Calculated properties

SCAN predicts that Ta_Hf in HfSiC₂ (space group R3m, #160) (substituted fraction x = 1/7) has a total spin moment ms of the cell of 1 μB and a largest atomic spin magnetic moment of 0.114 μB.
PBEsol predicts that a neutral Al vacancy in Sc3Al2N5 (space group C2/m) (30-atom cell) (remark: doubtful) has a total spin moment ms of the cell of 0.385 μB and a largest atomic spin magnetic moment of 0.066 μB.
PBE+D3(BJ) gives Ge_Sb in BiSbSe₃ (space group R3m, #160) (substituted fraction x = 1/7) (remark: doubtful: the moment doesn't fit the electron count, so bands are partly filled on this k-mesh) a total spin moment ms of the cell of 0.684 μB and a largest atomic spin magnetic moment of 0.071 μB.
PBE predicts that a neutral I vacancy in Sr2H3I (space group P-3m1) (24-atom cell) has a total spin moment ms of the cell of 0.972 μB and a largest atomic spin magnetic moment of 0.019 μB.
LDA+U predicts that Ni_Cu in zincblende copper(I) bromide (substituted fraction x = 1/16) has a total spin moment ms of the cell of 1 μB and a largest atomic spin magnetic moment of 0.836 μB.
PBE gives N_O (site 2 of 3) in tantalum pentoxide (space group Cmmm, #65) (with 5% nitrogen) a total spin moment ms of the cell of 1.001 μB and a largest atomic spin magnetic moment of 0.456 μB.
RPBE gives Cuᵢ (q = 0) in α-quartz silica (calculated in a cell of 27 atoms) a total spin moment ms of the cell of 1 μB and a largest atomic spin magnetic moment of 0.190 μB.
PBE gives F_O in sodium cuprate(III) (space group C2/m, #12) (with 8.33% fluorine) (remark: doubtful: the moment doesn't fit the electron count, so bands are partly filled on this k-mesh) a total spin moment ms of the cell of 0.770 μB and a largest atomic spin magnetic moment of 0.204 μB.
vdW-DF-cx gives a neutral W vacancy (site 1 of 2) in MoW3S8 (space group Imm2) (24-atom cell) (remark: doubtful: the moment doesn't fit the electron count, so bands are partly filled on this k-mesh) a total spin moment ms of the cell of 1.719 μB and a largest atomic spin magnetic moment of 0.292 μB.
r²SCAN+D3(BJ) predicts that Hᵢ (q = 0) in yttrium oxide (space group R-3c, #167) (calculated in a cell of 30 atoms) has a total spin moment ms of the cell of 1 μB and a largest atomic spin magnetic moment of 0.409 μB.
HSE06 gives Pb_Al in a sheet of magnesium alanate (substituted fraction x = 1/8) (remark: doubtful) a total spin moment ms of the cell of 1 μB.
PBEsol gives a neutral As vacancy (next to 4 Al) in In2Al3As5 (space group Cm) (30-atom cell) (remark: doubtful) a total spin moment ms of the cell of 0.362 μB and a largest atomic spin magnetic moment of 0.037 μB.
PBE+D3(BJ) gives Na_Ca in Ca₂SiCO₆ (space group R32, #155) (with 12.5% sodium) a total spin moment ms of the cell of 1 μB and a largest atomic spin magnetic moment of 0.119 μB.
AM05 predicts that V_Sn (q = 0) in Ba₃ZrSn₂O₉ (space group P-3m1, #164) (calculated in a cell of 45 atoms) has a total spin moment ms of the cell of 4 μB and a largest atomic spin magnetic moment of 0.395 μB.
r2SCAN predicts that P_C in diamond (carbon) (substituted fraction x = 1/54) (remark: doubtful) has a total spin moment ms of the cell of 0.214 μB and a largest atomic spin magnetic moment of 0.011 μB.
PBEsol gives K_Ba in BST50 (space group Cm, #8) (substituted fraction x = 1/4) (remark: doubtful) a total spin moment ms of the cell of 0.419 μB and a largest atomic spin magnetic moment of 0.025 μB.
PBE predicts that Al_Sn (q = 0) in AlSnN₂H (space group P-6m2, #187) (calculated in a cell of 30 atoms) (remark: doubtful) has a total spin moment ms of the cell of 0.375 μB and a largest atomic spin magnetic moment of 0.025 μB.
r²SCAN+rVV10 predicts that Zn substituting for In (site 2 of 2) in In2Ga3AlN6 (space group P3m1) (1 in 8) (remark: doubtful) has a total spin moment ms of the cell of 0.247 μB and a largest atomic spin magnetic moment of 0.030 μB.
PBE+D4 gives In substituting for Si (site 3 of 3) in BaSi2 (space group Pnma) (1 in 16) (remark: doubtful) a total spin moment ms of the cell of 0.222 μB and a largest atomic spin magnetic moment of 0.112 μB.
LDA gives As_Se in ordered GaSe₀.₅S₀.₅ (space group P-6m2, #187) (substituted fraction x = 1/8) (remark: doubtful) a total spin moment ms of the cell of 0.001 μB and a largest atomic spin magnetic moment of 0.000 μB.
BLYP gives N_O (4-fold site) in Ba₂SrSn₃O₉ (space group P-3m1, #164) (substituted fraction x = 1/18) a total spin moment ms of the cell of 1.032 μB and a largest atomic spin magnetic moment of 0.714 μB.
PBE gives V_Hf (q = 0) in tetragonal hafnium oxide (calculated in a cell of 24 atoms) a total spin moment ms of the cell of 4 μB and a largest atomic spin magnetic moment of 0.631 μB.
PBEsol predicts that Sb_Si in orthorhombic magnesium silicon nitride (with 12.5% antimony) has a total spin moment ms of the cell of 0.999 μB and a largest atomic spin magnetic moment of 0.176 μB.
r²SCAN+D3(BJ)-ATM gives V_Zn (q = 0) (site 1 of 3) in zinc orthotellurate (space group R3, #146) (calculated in a cell of 40 atoms) a total spin moment ms of the cell of 2 μB and a largest atomic spin magnetic moment of 0.243 μB.
mBJ predicts that Bi_Cd in ordered Zn₀.₅Cd₀.₅Te (space group P-4m2, #115) (with 25% bismuth) (remark: doubtful: the moment doesn't fit the electron count, so bands are partly filled on this k-mesh) has a total spin moment ms of the cell of 0.843 μB and a largest atomic spin magnetic moment of 0.379 μB.
PBE predicts that Ga_Ge in sodium germanate (space group Cm, #8) (substituted fraction x = 1/6) has a total spin moment ms of the cell of 1 μB and a largest atomic spin magnetic moment of 0.373 μB.
PBE+D3(BJ) gives Fᵢ (q = 0) in silicon diselenide (space group Ibam, #72) (calculated in a cell of 36 atoms) (remark: doubtful: the moment doesn't fit the electron count, so bands are partly filled on this k-mesh) a total spin moment ms of the cell of 0.867 μB and a largest atomic spin magnetic moment of 0.113 μB.
LDA predicts that a neutral H interstitial in ZnAl2O4 spinel (space group Fd-3m) (28-atom cell) has a total spin moment ms of the cell of 1 μB and a largest atomic spin magnetic moment of 0.422 μB.
PBE gives a neutral Zn vacancy (site 4 of 4) in MgZn2O3 (space group P3m1) (36-atom cell) (remark: doubtful: the moment doesn't fit the electron count, so bands are partly filled on this k-mesh) a total spin moment ms of the cell of 1.751 μB and a largest atomic spin magnetic moment of 0.299 μB.
rSCAN gives N_Br (q = 0) in ZnN₄H₈Br₂ (space group C2/m, #12) (calculated in a cell of 30 atoms) a total spin moment ms of the cell of 2 μB and a largest atomic spin magnetic moment of 1.247 μB.
LDA predicts that Tl substituting for K in perovskite KNiF3 (space group Pm-3m) (1 in 6) has a total spin moment ms of the cell of 0.000 μB and a largest atomic spin magnetic moment of 1.477 μB.
PBE gives Bi_Ti in HfZr₂TiO₈ (space group Pm, #6) (substituted fraction x = 1/4) (remark: doubtful) a total spin moment ms of the cell of 0.402 μB and a largest atomic spin magnetic moment of 0.070 μB.